Simulation summary

InRuSc2C (P4/mmm), Ru-99 Mossbauer data; r²SCAN; ruthenium isomer shift referenced to metallic ruthenium: -0.17 mm/s; Mössbauer quadrupole coupling of ruthenium: -1.42 mm/s; electric field gradient Vzz at Ru: -18.3 ×10²¹ V/m²; quadrupole asymmetry parameter for ruthenium: 0.00
ScBiS2 (P2/c); r²SCAN+rVV10; reflectivity at 450 nm: 32 %; reflectivity at 550 nm: 40 %; reflectivity at 633 nm: 35 %; reflectivity at 650 nm: 33 %